First-principles data

Q: What does r2SCAN+D3(BJ) give for HfS₃ (P2₁/m, #11)?
A: The minimum first-shell distance around Hf is 2.574 Å and the maximum distance from Hf to its first-shell neighbors is 2.701 Å.

Task: estimate the DFT-r2SCAN result for ScHfZr₃ (Cm, #8).
Answer: minimum first-shell distance around Hf 3.180 Å and maximum distance from Hf to its first-shell neighbors 3.216 Å

Q: What does DFT-HSE06 give for K₂PbHfTe₄ (P2/m, #10)?
A: The minimum first-shell distance around Hf is 2.884 Å and the maximum distance from Hf to its first-shell neighbors is 2.967 Å.